DFT results

A surface Hf atom (bonded to 3 O and 4 F, and to O of the adsorbate; 2.1 Å below the adsorbate-free surface's top heavy atom) beside intact adsorbed EtCOOH on fluorinated monoclinic HfO2(-111), with 18.3 F per nm² (coverage 0.76 per nm²) was studied in r2SCAN+rVV10 (remark: the surface is metastable, as it has a lower form; a bond of the surface opens), where its minimum bond distance r<sub>min</sub>(Hf–O) equals 1.96 Å, its maximum Hf–O bond length equals 2.31 Å, its minimum bond distance r<sub>min</sub>(Hf–F) equals 2.05 Å, its maximum Hf–F bond length equals 2.41 Å and its length of the Hf-O bond to the adsorbed species equals 2.17 Å.